defect chalcopyrite cadmium aluminum selenide (I-4), holes / HSE06 + SOC / Seebeck coefficient S at room temperature and doping concentration 1e+18 cm⁻³: 614 μV/K / Seebeck coefficient S at room temperature and doping concentration 1e+19 cm⁻³: 418 μV/K / Seebeck coefficient S at room temperature and doping concentration 1e+20 cm⁻³: 240 μV/K / Seebeck coefficient S at room temperature and doping concentration 1e+21 cm⁻³: 98 μV/K
α-thorium tetrachloride, CB electrons / HSE06 + SOC (remark: The electrons are so heavy that they may hop rather than move in bands, which the calculation assumes) / Seebeck coefficient S at room temperature and doping concentration 1e+18 cm⁻³: -799 μV/K / Seebeck coefficient S at room temperature and doping concentration 1e+19 cm⁻³: -600 μV/K / Seebeck coefficient S at room temperature and doping concentration 1e+20 cm⁻³: -402 μV/K / Seebeck coefficient S at room temperature and doping concentration 1e+21 cm⁻³: -206 μV/K